[r²SCAN on HSE06 geometries] aluminum nitride (AlN), Ti(Al)-Si(Al) complex, charge +1, spin 1/2, about C1 symmetry, nucleus: Al with 4 N at 1.88 to 1.89 Å, 3.13 Å from the atom with the most spin: ²⁷Al CQ = -1.76 MHz, Voronoi spin population of the atom = 0.004 electrons
[HSE06] α-aluminium oxide [R3̄c, no. 167], Irᵢ center, charge +2, spin 1/2, about Ci symmetry, nucleus: Al with 6 O at 1.78 to 2.15 Å, 2.29 Å from the atom with the most spin, mean of 2 alike: ²⁷Al CQ = -4.37 MHz, η = 0.13, Voronoi spin population of the atom = -0.003 electrons, site-projected net spin of s character (PAW sphere) = -0.001 electrons, p-projected spin magnetization within the atom's PAW sphere = -0.002 electrons, d-orbital spin population in the atom's PAW sphere = -0.001 electrons